Compound  System  Functional  Solute-to-nearest-Mo distance for the Ar solute [Å]  Q_Bader(Ar solute) [e]  V_Voronoi of the Ar solute [Å^3]
Ar at the Σ17 (530)[001] symmetric tilt grain boundary in bcc Mo  most stable site, one solute atom per 0.87 nm²  DFT (r2SCAN)  2.58  -0.22  19.3